Computed values

Within RPBE on rescaled r2SCAN geometries, (0001) cleavage through a layer of substitutional Os on Ru sites in Ru in P6$_{3}$/mmc (3.95 Os per nm² or 1 per 4 primitive cells of the plane, neutral cell, cut between atomic planes 2.13 Å apart) (remark: the same calculation in r2SCAN missed its lab check) is found to have a change in relaxed ideal work of fracture per Os atom (energy at the new surface minus that in the bulk, negative if embrittling) of 0.14 eV and a relative shift of the relaxed separation work from the pure-crystal value of 1.8 %.